According to BLYP, Gd5Si3 (P6_3/mcm, no. 193) has an energy of formation of -0.59 eV/atom.

At the PBE0 level, scheelite-type barium molybdate(VI) (I4_1/a, no. 88) shows a highest phonon at Γ with LO-TO splitting of 938 cm⁻¹.